DFT results

PBEsol predicts that YScIn₂N₄ [Pm, No. 6] has an atomic volume of 12.7 A^3/atom.
PBE gives LaErPAs [R3m, No. 160] an atomic volume of 26.1 A^3/atom.
PET-OMat-S (machine-learned potential) predicts that Mg3Se2S [Cmc21] (+1.5% biaxial strain in the (010) plane) has an atomic volume of 26.0 A^3/atom.
SevenNet-l3i5 (machine-learned potential) predicts that Ca₃CdO₄ [P4/mmm, No. 123] has an atomic volume of 14.0 A^3/atom.